| compound | symmetry | case | theory | remark | result |
|---|---|---|---|---|---|
| orthorhombic NiSi | No. 62 | Si-site Mn | DFT (PBEsol) | not checked against measurements | relative formation energy of Mn (most stable site = 0) under extreme Ni-rich conditions, at which a native defect forms at no energy cost 0.00 eV; relative formation energy of Mn (most stable site = 0) under extreme Si-rich conditions, at which a native defect forms at no energy cost 3.99 eV; formation energy above that of the most favorable Mn site, for chemical potentials at the middle of their allowed range 1.92 eV |
| Al3Sc | Pm-3m | Mn on Al's site | r2SCAN meta-GGA | not checked against measurements | relative formation energy of Mn (most stable site = 0) under extreme Al-rich conditions, at which a native defect forms at no energy cost 1.21 eV; relative formation energy of Mn (most stable site = 0) under extreme Sc-rich conditions, at which a native defect forms at no energy cost 0.00 eV; formation energy above that of the most favorable Mn site, for chemical potentials at the middle of their allowed range 0.00 eV |
| TiSi2 | Fddd | Mn on Ti's site, with a the shortest axis and c the longest | DFT (PBEsol) | not checked against measurements; it's magnetic in only some functionals | relative formation energy of Mn (most stable site = 0) under extreme Ti-rich conditions, at which a native defect forms at no energy cost 0.30 eV; relative formation energy of Mn (most stable site = 0) under extreme Si-rich conditions, at which a native defect forms at no energy cost 0.00 eV; formation energy above that of the most favorable Mn site, for chemical potentials at the middle of their allowed range 0.00 eV |